First-principles data

Calculations on SrMgV(PO4)2 in P-1 with r2SCAN+U yield a mean free path at which the normalized cumulative κ_ph reaches 0.5 at room temperature in r²SCAN+U BTE calculations of 24.6 nm and a four-phonon scattering fraction for heat-carrying modes at room temperature from the Boltzmann transport equation with r2SCAN+U of 11.0 %.
Calculations on a (111) slab of Pb2Te3 in C2/c with r2SCAN+rVV10 yield an E_surf of 0.4 J/m^2.
Calculations on the (010) surface of HgCd2Te3 in Cc with r2SCAN+rVV10 yield an ionisation energy of 5.4 eV.
Calculations on Ga3AlN4 in Pmn21 (temperature: 300) with r²SCAN yield a lattice thermal conductivity along the most conductive direction at room temperature (BTE, r2SCAN) of 134.25 W m⁻¹ K⁻¹, an isotropic average of the lattice thermal conductivity tensor at room temperature without isotopic disorder (phonon Boltzmann equation, r2SCAN meta-GGA) of 141.65 W m⁻¹ K⁻¹, a four-phonon scattering fraction for heat-carrying modes at room temperature from the Boltzmann transport equation with r2SCAN of 3.0 %, a Λ_50 at room temperature (phonon BTE, r2SCAN) of 642.4 nm, an aa component of the lattice thermal conductivity tensor at room temperature (BTE with r2SCAN force constants) of 133.24 W m⁻¹ K⁻¹ and a lattice thermal conductivity along the b axis at room temperature (BTE, r2SCAN) of 128.52 W m⁻¹ K⁻¹.
Calculations on MgGeP2 in I-42d with AMSET without the carriers' screening of phonons (r2SCAN's bands fitted to HSE06's, with spin-orbit coupling) yield a μ_p at 900 K from AMSET of 21 cm2/V·s, an AMSET-calculated p-type power factor maximized over carrier concentration at 900 K of 23.7 μW/(cm K²), an AMSET thermopower at 900 K for 10¹⁹ cm⁻³ hole doping of 467 uV/K, a maximum p-type thermoelectric figure of merit at 900 K (assumed κ_L) of 1.13, a second-best-axis μ_p at 900 K computed with AMSET of 20 cm2/V·s and an intrinsic hole–polar-phonon scattering rate at 900 K of 98.0 per ps.
Calculations on Mg2SnGeP4 in I-4 with r²SCAN yield a static dielectric constant κ of 11.
With r2SCAN+U, we obtain for GdNiO2 in C2/m a crystal density of 6.41 g/cm³ and an energy relative to competing phases of 297 meV atom⁻¹.
With r²SCAN, we obtain for BaAl2Ti2O8 in P-3 an aa component of the lattice thermal conductivity tensor at room temperature (BTE with r2SCAN force constants) of 4.36 W m⁻¹ K⁻¹, a lattice thermal conductivity along the b axis at room temperature (BTE, r2SCAN) of 4.36 W m⁻¹ K⁻¹, a r2SCAN BTE lattice thermal conductivity along c at room temperature of 2.43 W m⁻¹ K⁻¹, a Λ_50 at room temperature (phonon BTE, r2SCAN) of 8.3 nm, an isotropic average of the lattice thermal conductivity tensor at room temperature without isotopic disorder (phonon Boltzmann equation, r2SCAN meta-GGA) of 3.73 W m⁻¹ K⁻¹ and a four-phonon scattering fraction for heat-carrying modes at room temperature from the Boltzmann transport equation with r2SCAN of 9.9 %.